WC predicts that InScGe2O7 [C2/m] has a calculated minimum direct band gap of 2.980 eV.